DFT results

PBEsol predicts that Li2AgAuZrS4 (I222) has a minimum optical phonon frequency ω_min at the Γ point (imaginary modes negative) of 24.11 1/cm, an orientationally averaged electronic relative permittivity εr,∞ of 5.987 and a zero-frequency electronic refractive index (directional average) of 2.447.
rVV10 gives trigonal H2O6P2Zr (P-3m1) a minimum optical phonon frequency ω_min at the Γ point (imaginary modes negative) of -52.75 1/cm.